r2SCAN+rVV10 predicts that the etch step (*O)2SiCl2 + HCl(g) + H2O(g) → (*O)SiCl3 + *OH + H2O(g) (HCl breaking the Si-O back bond, with H2O as the proton's relay; once the site has reacted with 1 HCl) on Cl/α-cristobalite SiO2(101) at a coverage of 4.9 nm⁻² (1.63 nm² cell) has a zero-point correction to the activation barrier (from the adsorbed state) of 0.06 eV, a zero-point correction to the transition-state energy (relative to the separated reactants) of 0.18 eV, a zero-point correction to the co-adsorption energy of both molecules before reaction of 0.12 eV and a zero-point correction to the reaction energy (from the separated reactants to the separated products) of 0.12 eV.